{"compound": "clean Cu(110) surface", "system": "MoO2Cl2 adsorbed, A = 1.08 nm² per cell", "method": "transition-state theory on rev-vdW-DF2//r²SCAN+rVV10", "remark": "this method missed its lab check on desorption; a structure isn't fully relaxed", "molecular desorption activation energy from the local Arrhenius slope at 250 °C [eV]": 1.95, "log10(k_des/s⁻¹) for molecular desorption at 150 °C": -5.6, "log10(k_des/s⁻¹) for molecular desorption at 250 °C": -1.2, "log10(k_des/s⁻¹) for molecular desorption at 350 °C": 1.8, "log10(k_des/s⁻¹) for molecular desorption at 450 °C": 4.0}
{"compound": "bare TiN(100)", "system": "tricarbonyl(trimethylenemethane)ruthenium adsorbed on a full inhibitor layer of methanesulfonic acid (bound by MeSO3H → CH3SO3* + ½ H2; 5.6 per nm²), 1.78 nm² cell", "method": "r²SCAN+rVV10", "remark": "its electronic state is in doubt", "smallest separation between an H atom of the molecule and an O atom of an inhibitor [angstrom]": 2.51, "height of the precursor's Ru relative to the undisturbed layer's topmost non-H atom [angstrom]": 4.1, "net Bader charge of the adsorbed molecule [e]": 0.00}
{"compound": "(-111) facet of monoclinic HfO2 bearing 2.3 terminal and 2.3 bridging hydroxyl (OH) groups per square nanometer", "system": "reaction O-H* + HfCl4 → O-HfCl3* + HCl at a full inhibitor layer of aniline (bound by aniline + OH* → C6H6N* + H2O; 4.6 per nm²), less one molecule per cell,, 1.31 nm² slab cell, gas phase at 10 Pa", "method": "transition-state theory on ωB97M-V//r²SCAN+rVV10", "remark": "not checked against measurements; with estimated vibrations", "log10 of the net rate per site in s⁻¹ at 150 °C, for this reaction in the absence of competing ones": -1.7, "log10 of the net rate per site in s⁻¹ at 250 °C, for this reaction in the absence of competing ones": -1.7, "log10 of the net rate per site in s⁻¹ at 350 °C, for this reaction in the absence of competing ones": -1.6}
{"compound": "clean Ru(0001) surface", "system": "reaction Ru(EtCp)(dmpd) → C14H19Ru* + H* (by C-H scission; Ru(EtCp)(dmpd) = (2,4-dimethylpentadienyl)(ethylcyclopentadienyl)ruthenium) at a full inhibitor layer of ethanol (bound by EtOH → C2H5O* + ½ H2; 5.7 per nm²), 1.57 nm² slab cell, gas phase at 10 Pa", "method": "transition-state theory on optB88-vdW//r²SCAN+rVV10", "remark": "not checked against measurements; an unconfirmed saddle; assumes that the H is carried off; the inhibitors move aside, over an unknown barrier; with estimated vibrations", "log10 of the net rate per site in s⁻¹ at 150 °C, for this reaction in the absence of competing ones": -12.5, "log10 of the net rate per site in s⁻¹ at 250 °C, for this reaction in the absence of competing ones": -10.3, "log10 of the net rate per site in s⁻¹ at 350 °C, for this reaction in the absence of competing ones": -8.8}
{"compound": "clean W(110) surface", "system": "MoCl5 adsorbed on a full inhibitor layer of FC6H4NH2 (bound by FC6H4NH2 → C6H5NF* + ½ H2; 2.7 per nm²), less one molecule per cell,, A = 1.48 nm² per cell", "method": "transition-state theory on r²SCAN+rVV10", "remark": "not checked against measurements; with estimated vibrations", "molecular desorption activation energy from the local Arrhenius slope at 400 °C [eV]": 5.14, "log10 of the desorption prefactor of the molecularly adsorbed species in s⁻¹ at 400 °C": 18.7, "log10(k_des/s⁻¹) for molecular desorption at 250 °C": -30.9, "log10(k_des/s⁻¹) for molecular desorption at 400 °C": -19.8, "log10(k_des/s⁻¹) for molecular desorption at 550 °C": -12.8}
{"compound": "amorphous SiO2 with 4.1 OH per 100 Å² of surface", "system": "reaction O-H* + Si(NCO)4 → O-Si(NCO)3* + HNCO at a full inhibitor layer of (dimethylamino)trimethylsilane (bound by SiMe3(NMe2) + H* → SiC3H9* + C2H7N; 2.8 per nm²), less one molecule per cell,, 1.45 nm² slab cell, gas phase at 10 Pa", "method": "transition-state theory on optB88-vdW//r²SCAN+rVV10", "remark": "not checked against measurements; one patch of a glass that a learned potential made; the slab has a lower form; with estimated vibrations", "Arrhenius activation energy at 250 °C, relative to the adsorbed state [eV]": 1.52, "common logarithm of the forward reaction rate coefficient (per second, from the adsorbed state) at 250 °C": -3.5, "log kb (base 10, backward reaction, s⁻¹) at 250 °C": -1.5, "log10[k_des(product) (s⁻¹)] at 250 °C": 12.8, "log10 γ (γ = reaction probability per collision) at 250 °C": -11.7}
{"compound": "amorphous MoO3 with 4.1 OH per nm² (a model of molybdenum's native oxide), carrying the product of Ru(chd)(CO)3 → Ru(chd)(CO)2* + CO", "system": "reaction Ru(chd)(CO)2* + H2 → Ru(chd)(CO)(H2)* + CO, A = 1.46 nm² per cell", "method": "r²SCAN+rVV10", "remark": "not checked against measurements; an approximate top, which may be no true saddle; one patch of a glass that a learned potential made; the precursor's own reaction is doubtful", "activation barrier from the adsorbed state [eV]": 1.34, "transition-state level, with the zero of energy at the separated reactants [eV]": 1.27}